MS0 gives the (1 1 0) AuSn surface (#221) (film thickness 14.8 Å) a density of states within about 0.2 eV of the Fermi level of 0.430 states/eV per atom. HSE06+D3(BJ) gives ClI2Sc (#12) a computed widest gap near the Fermi level of 3.132 eV and a computed gap between filled and empty levels of 3.132 eV. r2SCAN+rVV10 predicts that a neutral Cu vacancy in CoNi2CuAl4 (R-3m) (32-atom cell) has a density of states within about 0.4 eV of the Fermi level of 0.351 states/eV per atom. AM05 predicts that a (100) film of BaCoSi2 (about 10 Å thick (on the ordered crystal's own axes), with Ca for the outermost Ba) has a work function of 3.42 eV. HSE gives a neutral P self-interstitial in Al3Ga2In3P8 (#6) (supercell size: 32 atoms) (remark: doubtful) a computed widest gap near the Fermi level of 0.441 eV, a net spin moment of the cell of 1 μB and a largest spin moment on one atom of 0.195 μB. GGA-PBEsol gives the (110) surface of VRhSb (F-43m) (8.5 Å film) a surface energy of 1.41 J/m². HSE gives In3Ga5N8 (Pm) a computed widest gap near the Fermi level of 1.845 eV and a computed gap between filled and empty levels of 1.845 eV. HSE gives Ba3Cl2O5Tm2 (#139) a computed gap between filled and empty levels of 5.079 eV and a largest spin moment on one atom of 1.947 μB. GGA-PBEsol gives PrCu2Sn2 (P4/nmm) a volume of 20.4 Å³ per atom. GGA-PBEsol gives HfZr2Ti2N5 (I4mm) an elastic constant C33 of 566.5 GPa, an elastic constant C44 of 135.6 GPa, a Poisson's ratio (Hill average) of 0.241, a longitudinal speed of sound in a polycrystal of 7.905 km/s, a transverse speed of sound in a polycrystal of 4.616 km/s and an elastic Debye temperature of 688.5 K. vdW-DF3-opt2 predicts that Ni on the Fe site (site 5 of 5) in CoFe5Mn2 (#160) (with 20% nickel) has a density of states within about 0.4 eV of the Fermi level of 1.592 states/eV per atom. In experiments on BiTeU (P4/nmm), a = 4.434, c = 9.157 Å (ZrSiS type). GGA-PBEsol gives BiTeU (#129) a lattice constant a of 4.349 Å, a lattice constant c of 8.917 Å, a density of 11.31 g/cm³, a mean distance to the nearest neighbour of 3.116 Å and a shortest distance between two atoms of 3.075 Å. r2SCAN+D4+SOC predicts that RbZnInAs2 (C2/m) (remark: doubtful: it includes the strain energy of another functional's geometry) has a formation energy of -0.45 eV per atom. MS1 gives the (1 0 0) AlI4Na surface (#82) (film thickness 17.8 Å) (remark: doubtful: it includes the strain energy of another functional's geometry) a surface energy of 0.03 J/m². HSE predicts that the (001) surface of Pd3Ag2Sn (P2/m) (6.9 Å film) has a computed band gap of 0.00 eV. BEEF-vdW predicts that As2CaPd (#11) has a density of states within about 0.4 eV of the Fermi level of 0.352 states/eV per atom. MACE-MPA-0 (machine-learned potential) gives In2Nb5 (#12) a volume of 19.1 Å³ per atom. B3PW91 predicts that ordered BaAs2.5P0.5 (#8) has a computed band gap of 1.43 eV. r²SCAN predicts that As on the Se site (site 2 of 7) in Be3Cd2Se7Zn2 (#8) (1/21 substitution) has a substitution energy of 2.38 eV. r²SCAN predicts that CuInSn (#216) has a density of states within about 0.2 eV of the Fermi level of 0.341 states/eV per atom and a mean Fermi velocity of 11.81 10⁵ m/s. r²SCAN predicts that a neutral vacant vanadium site (next to 4 Ta and 4 V) in RuTaV2 (#216) (32-atom cell, μi = μi(pure element)) has a formation energy of 1.85 eV. GGA-PBEsol gives CaNi4Ga6 (P-6m2) a bulk modulus of 118 GPa. GGA-PBEsol gives Ag on the Cu site in Al4CoCu2 (#12) (1/10 substitution) a density of states within about 0.4 eV of the Fermi level of 0.552 states/eV per atom. As measured, AgCuS (stromeyerite, Cmcm) has a density of 6.26 g/cm³. r²SCAN gives AgCuS (#62) a lattice constant a of 8.156 Å, a lattice constant b of 3.980 Å, a lattice constant c of 6.578 Å, a density of 6.329 g/cm³, a mean distance to the nearest neighbour of 2.321 Å and a shortest distance between two atoms of 2.239 Å.